Calculated properties

AlZrOs2 [#225] by r2SCAN → volume 15.6 Å3/atom